First-principles data

Within HISS, an O vacancy near the interface of SiO2 on the polar faces of 4H-SiC (model 3) (1.1 Å into the amorphous SiO2 from interface 1, the Si face, (0001), of 4H-SiC against SiO2, at a site bonded to 2 Si) (remark: one site in one model; shallow levels aren't counted) is found to have an equilibrium defect charge at E_F − E_V = 0, referenced to the 4H-SiC valence band of 2 e and a stable charge state at the CBM of 4H-SiC of 0.00 e.